Computed values

| compound | symmetry | functional | ΔHf [eV atom⁻¹] |
|---|---|---|---|
| Ta3HfSi8 | No. 38 | DFT (PBE) | -0.33 |